Simulation summary

According to rMS-RPBEl, OsO2Cl2 (I4/mmm) has a D(E) averaged from about 0.2 eV below to about 0.2 eV above E_F of 0.673 states/eV per atom, a spin polarisation of the electronic states near the Fermi level of -31.48 % and a maximum atom-resolved spin moment of 0.290 Bohr magnetons.
At the DFT-r2SCAN level, Ti3Nb2Ru5 (P4/mmm) shows a D(E) averaged from about 0.2 eV below to about 0.2 eV above E_F of 0.599 states/eV per atom.
At the MS1 level, BaIrCu (C2/m) shows a D(E) averaged from about 0.2 eV below to about 0.2 eV above E_F of 0.415 states/eV per atom.
At the DFT (LDA) level, α-SnO shows a D(E) averaged from about 0.2 eV below to about 0.2 eV above E_F of 0.067 states/eV per atom.
According to WC, a MgZr3(001) slab (Pmmn) (11.0 Å film) has a D(E) averaged from about 0.2 eV below to about 0.2 eV above E_F of 0.995 states/eV per atom.
According to DFT-r2SCAN, a RbO2F2(010) slab (C2/m) (6.6 Å film) has a D(E) averaged from about 0.2 eV below to about 0.2 eV above E_F of 0.378 states/eV per atom.
According to DFT-r2SCAN, the (11-20) surface of LaAu4AgGa2 (R-3m) (4.4 Å film) (remark: doubtful) has a D(E) averaged from about 0.2 eV below to about 0.2 eV above E_F of 0.643 states/eV per atom.
According to DFT-HSE06, Sc4RuCu2Ga (R-3m) has a D(E) averaged from about 0.2 eV below to about 0.2 eV above E_F of 0.450 states/eV per atom.
According to r2SCAN+SOC, an YRh2B2C(100) slab (I4/mmm) (5.6 Å film) has a D(E) averaged from about 0.2 eV below to about 0.2 eV above E_F of 0.354 states/eV per atom.
According to DFT-PBEsol, the (101) surface of NbRh (P4/mmm) (9.1 Å film) has a D(E) averaged from about 0.2 eV below to about 0.2 eV above E_F of 0.981 states/eV per atom.
According to r2SCAN+SOC, the (11-20) surface of Ba2SrCa (R3m) (8.3 Å film) (remark: doubtful: the cells may differ in a second way, such as a distortion that only some of them made, so their differences needn't come from the stated change) has a D(E) averaged from about 0.2 eV below to about 0.2 eV above E_F of 1.469 states/eV per atom.
At the r2SCAN+SOC level, HfZr2TiN4 (P3m1) shows a D(E) averaged from about 0.2 eV below to about 0.2 eV above E_F of 0.285 states/eV per atom.